Calculated properties

Within MACE-MPA-0 (machine-learned potential), BiSb$_{5}$WO$_{12}$ (P1, triclinic) is found to have a cell volume per atom of 17 Å³/atom. Within r2SCAN+rVV10, Hg$_{8}$SeTe$_{7}$ (P3m1, trigonal) is found to have a cell volume per atom of 34 Å³/atom. Within DFT-PBEsol, VPt5 (Cmmm) is found to have a cell volume per atom of 15 Å³/atom. Within DFT-r2SCAN, KTlO2 (P-3m1) is found to have a cell volume per atom of 16 Å³/atom.